Computed values

* formation of [Cr(SO4)(H2O)5]⁺ and H2O from [Cr(H2O)6]³⁺ and SO4²⁻ in aqueous solution, ligand, in any protonation state: sulfate: ωB97M-V/C-PCM//B3LYP-D4 with no outer waters (remark: the same calculation in ωB97M-V/SMD missed its lab check) log K for binding at 25 °C 30.6